DFT results

Ag$_{2}$SiTe$_{3}$ (010) in No. 9, thickness t = 13.3 Å; r²SCAN+D3(BJ)-ATM; electron affinity (EA) 4.5 eV
LaYAgZn in F-43m, (110) surface, 10.3 Å film; r²SCAN+SOC (remark: doubtful: it includes the strain energy of another functional's geometry); surface energy σ 0.9 J m-2
CuIn$_{2}$Pd$_{8}$, (100)-cut slab, film thickness ~13 Å, plane indexed on the ordered lattice, Sn replacing the outermost In atoms; r²SCAN (remark: doubtful); DOS within ~0.2 eV of E$_{F}$ 0.478 states/eV per atom
Se$_{2}$Te, bismuth on the tellurium site in a sheet, site fraction 1/12; WC (remark: doubtful: the cells may differ in a second way, such as a distortion that only some of them made, so their differences needn't come from the stated change); ionization energy 5.2 eV
Ag$_{3}$In (001) in No. 59, thickness t = 10.2 Å; TM; electron work function 4.3 eV
half-Heusler RuSbZr, germanium on the antimony site, site fraction 1/8; HSE; substitutional energy 1.1 eV
Al$_{4}$Co$_{2}$Ni (11-20) in No. 160, thickness t = 5.4 Å; HSE; theoretical band gap E$_{g}$ 0.0 eV
LaO, (110)-cut slab, thickness t ≈ 10 Å; HSE; theoretical band gap E$_{g}$ 0.0 eV
marcasite-type OsTe$_{2}$ (100), thickness t = 10.5 Å; GGA-PBEsol; electron work function 4.7 eV
Hf2Au8Zn in Immm, (010) surface, 9.8 Å film; GGA-PBEsol; electron work function 4.9 eV
Sr5Al5Sn in P-6m2, Pb substituting for Al (3-fold site), 1 in 20; r²SCAN+SOC; substitutional energy -0.6 eV
SnPb5SeTe3S2 in Pm; PET-OMat-S (machine-learned potential); modulus of rigidity (Hill average) 13.34 GPa; VRH-averaged elastic modulus E 34.35 GPa; largest normal-mode wavenumber at the simulation cell's Brillouin-zone center 191.8 cm^-1; E$_{mix}$ (ref. SnPb$_{5}$SeTe$_{5}$ and SnPb$_{5}$SeS$_{5}$, both Pm) 29.20 meV per atom; polycrystalline Poisson's ratio ν (Hill average) 0.288; longitudinal sound speed in the polycrystalline material 2.519 km/s
B$_{6}$Y in No. 221, antimony on the yttrium site, site fraction 1/8; r²SCAN-L (remark: doubtful: it includes the strain energy of another functional's geometry); substitutional energy 6.8 eV
CoHf$_{4}$Ir$_{4}$Ni$_{3}$Zr$_{4}$ in No. 215; GGA-PBEsol; DOS within ~0.4 eV of E$_{F}$ 0.896 states/eV per atom; spin polarization ratio near the Fermi energy -3.86 %; largest atomic spin magnetic moment 0.785 μ_B; E$_{mix}$ (ref. HfZrIrCo and HfZrIrNi, both F-43m) 1.904 meV per atom
ordered In$_{0.6}$Al$_{0.2}$Ga$_{0.2}$P$_{0.2}$As$_{0.8}$ in No. 5; GGA-PBEsol; volume per atom 25 Å³/atom
Ca$_{2}$Pt$_{3}$Zn in No. 166, neutral nitrogen in an interstitial position, vs. pure elements, 24 atoms/cell; r²SCAN+SOC; defect formation energy 1.8 eV
Sc2RuAgC in P4/mmm; GAM; DOS within ~0.4 eV of E$_{F}$ 0.562 states/eV per atom
η-Fe$_{5}$Si$_{3}$, antimony on the iron site (15-fold site), site fraction 1/20; SCAN+rVV10 (remark: doubtful); total magnetization of the cell 33 μ_B
Ni$_{8}$Pt (100) in No. 139, thickness t = 3.7 Å; GGA-PBEsol; surface energy σ 2.6 J m-2
ordered ZnS$_{0.25}$Te$_{0.75}$ in No. 38; HSE; cell length a 4.224 Å; unit-cell parameter b 8.452 Å; unit-cell parameter c 11.93 Å
ordered PtSe$_{1.8}$Te$_{0.2}$ in No. 8, nanosheet, 2-layer-thick film; r²SCAN+D3(BJ) (remark: doubtful); electron affinity (EA) 4.7 eV
CHf$_{2}$Ni (001) in No. 63, thickness t = 6.7 Å; BLYP (remark: doubtful: it includes the strain energy of another functional's geometry); surface energy σ 2.1 J m-2
Ba$_{2}$H$_{2}$S in No. 164, selenium on the sulfur site, site fraction 1/6; r²SCAN; substitutional energy 0.2 eV
MgGaAs in C2, (001) surface, 7.5 Å film; r²SCAN; avg. NN distance r$_{NN}$ 2.566 Å; slab thickness between the outermost nuclei 4.520 Å; minimum interatomic distance 2.557 Å